First-principles data

| Compound | Symmetry | Case | Method | Result |
|---|---|---|---|---|
| AlCoIrTi | F-43m | 16 GPa | hybrid DFT (HSE06) | density of states within about 0.2 eV of the Fermi level 0.194 states/eV per atom; spin polarisation near the Fermi level 100 %; largest spin moment on one atom 1.509 μB |
| NiSiP | F-43m | - | hybrid DFT (HSE06) | density of states within about 0.2 eV of the Fermi level 0.407 states/eV per atom; mean Fermi velocity 7.338 10⁵ m/s |
| IrLaP | I4_1md | - | HSE12s | density of states within about 0.2 eV of the Fermi level 0.452 states/eV per atom |
| Pd2AuSn2 | P3m1 | at 3 GPa | revTPSS | density of states within about 0.2 eV of the Fermi level 0.356 states/eV per atom |